PET-MAD-S 1.6 (machine-learned potential) predicts that ordered W1.5Mo1.5Al (space group #155) has a formation energy of -0.15 eV/atom.